Task: estimate the r2SCAN meta-GGA result for an isolated V solute atom in L12 Mn3Ir [#221] (remark: it replaces Mn).
Answer: dissolution enthalpy under solute-saturated conditions 0.28 eV, solute misfit volume 0.7 Å³ per solute atom and impurity moment μ_imp -2.2 μ_B

Task: estimate the r2SCAN meta-GGA result for an isolated Zn solute atom in hexagonal dipalladium silicide (remark: it replaces Si).
Answer: dissolution enthalpy under solute-saturated conditions -0.02 eV and solute misfit volume 2.4 Å³ per solute atom

Q: What does r2SCAN meta-GGA give for a dilute Al solute in D03 Ta3W [Fm-3m] (remark: it replaces Ta)?
A: The dissolution enthalpy under solute-saturated conditions is 0.39 eV, the solute misfit volume is -2.1 Å³ per solute atom and the strongest solute–vacancy binding energy among neighboring sites is 0.35 eV.

Task: estimate the r2SCAN meta-GGA result for an isolated Ga solute atom in hafnium digermanide [#63] (remark: it replaces Ge).
Answer: dissolution enthalpy under solute-saturated conditions -0.12 eV and solute misfit volume -1.8 Å³ per solute atom

Q: What does r2SCAN meta-GGA give for an isolated Si solute atom in Y3NiIr2In3 [#189] (remark: it replaces In)?
A: The dissolution enthalpy under solute-saturated conditions is 0.63 eV and the solute misfit volume is -8.4 Å³ per solute atom.

Q: What does r2SCAN meta-GGA give for an isolated Au solute atom in C54-titanium disilicide (remark: it replaces Ti)?
A: The dissolution enthalpy under solute-saturated conditions is 1.53 eV and the solute misfit volume is 3.5 Å³ per solute atom.

Task: estimate the r2SCAN meta-GGA result for an isolated Mn solute atom in D019 WCo3 [#194] (remark: it replaces Co).
Answer: dissolution enthalpy under solute-saturated conditions 0.75 eV, solute misfit volume 3.1 Å³ per solute atom and impurity moment μ_imp 2.9 μ_B

Q: What does r2SCAN meta-GGA give for an isolated Ga solute atom in niobium monoarsenide [#109] (remark: it replaces As)?
A: The dissolution enthalpy under solute-saturated conditions is 1.33 eV and the solute misfit volume is 1.2 Å³ per solute atom.

Task: estimate the r2SCAN meta-GGA result for an isolated W solute atom in Y3Ag2Al7 [#166] (remark: it replaces Al).
Answer: dissolution enthalpy under solute-saturated conditions 1.07 eV and solute misfit volume 1.6 Å³ per solute atom

Q: What does r2SCAN meta-GGA give for an isolated Mo solute atom in Hf2Ga3 [#43] (remark: it replaces Hf)?
A: The dissolution enthalpy under solute-saturated conditions is 0.34 eV and the solute misfit volume is -7.5 Å³ per solute atom.

Q: What does r2SCAN meta-GGA give for an isolated Hf solute atom in α-CoSn3 (remark: it replaces Sn)?
A: The dissolution enthalpy under solute-saturated conditions is 0.57 eV and the solute misfit volume is -7.1 Å³ per solute atom.

Task: estimate the r2SCAN meta-GGA result for a dilute Au solute in Ta2Ge [Pnma] (remark: it replaces Ge).
Answer: dissolution enthalpy under solute-saturated conditions 0.63 eV and solute misfit volume 4.4 Å³ per solute atom

Task: estimate the r2SCAN meta-GGA result for an isolated Co solute atom in 4H-barium ruthenium trioxide [#194] (remark: it replaces Ru).
Answer: dissolution enthalpy under solute-saturated conditions 0.48 eV and solute misfit volume -3.3 Å³ per solute atom

Task: estimate the r2SCAN meta-GGA result for a dilute Se solute in Ta3AlC2 [P63/mmc] (remark: it replaces Al).
Answer: dissolution enthalpy under solute-saturated conditions 3.21 eV and solute misfit volume 0.6 Å³ per solute atom

Task: estimate the r2SCAN meta-GGA result for an isolated Cu solute atom in anti-CdI2-type dititanium monoxide [#164] (remark: it replaces Ti).
Answer: dissolution enthalpy under solute-saturated conditions 1.69 eV and solute misfit volume 0.1 Å³ per solute atom

Task: estimate the r2SCAN meta-GGA result for an isolated Y solute atom in V3GeC [#63] (remark: it replaces V).
Answer: dissolution enthalpy under solute-saturated conditions 2.89 eV and solute misfit volume 13.9 Å³ per solute atom

Task: estimate the r2SCAN meta-GGA result for an isolated Co solute atom in hexagonal tungsten monocarbide (remark: it replaces W).
Answer: dissolution enthalpy under solute-saturated conditions 2.70 eV, solute misfit volume -3.1 Å³ per solute atom and impurity moment μ_imp 1.2 μ_B

Q: What does r2SCAN meta-GGA give for a dilute V solute in C40 NbSi2 [P6222] (remark: it replaces Nb)?
A: The dissolution enthalpy under solute-saturated conditions is 0.29 eV and the solute misfit volume is -5.5 Å³ per solute atom.

Task: estimate the r2SCAN meta-GGA result for an isolated Sb solute atom in NiCu3 [#221] (remark: it replaces Cu).
Answer: dissolution enthalpy under solute-saturated conditions 0.22 eV and solute misfit volume 9.8 Å³ per solute atom

Task: estimate the r2SCAN meta-GGA result for an isolated Ga solute atom in yttrium hexaboride [#221] (remark: it replaces Y).
Answer: dissolution enthalpy under solute-saturated conditions 0.66 eV, solute misfit volume 4.4 Å³ per solute atom and strongest solute–vacancy binding energy among neighboring sites -0.33 eV

Q: What does r2SCAN meta-GGA give for a dilute Si solute in MnCu7 [Fm-3m] (remark: it replaces Mn)?
A: The dissolution enthalpy under solute-saturated conditions is 0.09 eV and the solute misfit volume is -3.1 Å³ per solute atom.

Task: estimate the r2SCAN meta-GGA result for a dilute Sn solute in La3In4Ge [I4/mcm] (remark: it replaces Ge).
Answer: dissolution enthalpy under solute-saturated conditions -0.12 eV and solute misfit volume 8.1 Å³ per solute atom

Task: estimate the r2SCAN meta-GGA result for an isolated Mg solute atom in L21 Co2MnSi (remark: it replaces Mn).
Answer: dissolution enthalpy under solute-saturated conditions 0.37 eV and solute misfit volume 1.0 Å³ per solute atom

Task: estimate the r2SCAN meta-GGA result for an isolated Si solute atom in alpha-yttrium dicarbide (remark: it replaces C).
Answer: dissolution enthalpy under solute-saturated conditions 2.69 eV, solute misfit volume 9.5 Å³ per solute atom and strongest solute–vacancy binding energy among neighboring sites 2.08 eV

Q: What does r2SCAN meta-GGA give for an isolated Al solute atom in BaNb4O6 [#123] (remark: it replaces Nb)?
A: The dissolution enthalpy under solute-saturated conditions is 1.43 eV and the solute misfit volume is -6.0 Å³ per solute atom.

Q: What does r2SCAN+rVV10 give for an isolated Al solute atom in molybdenum(IV) telluride [#11] (remark: it replaces Mo)?
A: The dissolution enthalpy under solute-saturated conditions is 1.61 eV and the solute misfit volume is 8.3 Å³ per solute atom.

Q: What does r2SCAN meta-GGA give for a dilute Y solute in LaAlGe [I41md] (remark: it replaces La)?
A: The dissolution enthalpy under solute-saturated conditions is 0.19 eV and the solute misfit volume is -7.6 Å³ per solute atom.

Q: What does r2SCAN meta-GGA give for an isolated As solute atom in m-Ni4B3 (remark: it replaces B)?
A: The dissolution enthalpy under solute-saturated conditions is 2.11 eV and the solute misfit volume is 8.8 Å³ per solute atom.

Task: estimate the r2SCAN meta-GGA result for a dilute Sb solute in Nb2C [Pnma] (remark: it replaces Nb).
Answer: dissolution enthalpy under solute-saturated conditions 3.48 eV and solute misfit volume 2.1 Å³ per solute atom

Q: What does r2SCAN meta-GGA give for a dilute V solute in Ni2Ge [Pnma] (remark: it replaces Ni)?
A: The dissolution enthalpy under solute-saturated conditions is 0.58 eV, the solute misfit volume is 4.7 Å³ per solute atom and the impurity moment μ_imp is 1.6 μ_B.

Q: What does r2SCAN meta-GGA give for an isolated Bi solute atom in 211 MAX phase chromium aluminium carbide (remark: it replaces Al)?
A: The dissolution enthalpy under solute-saturated conditions is 1.93 eV and the solute misfit volume is 9.4 Å³ per solute atom.

Task: estimate the r2SCAN meta-GGA result for a dilute Rh solute in ZrAl8C7 [R-3m] (remark: it replaces C).
Answer: dissolution enthalpy under solute-saturated conditions 2.56 eV and solute misfit volume 9.3 Å³ per solute atom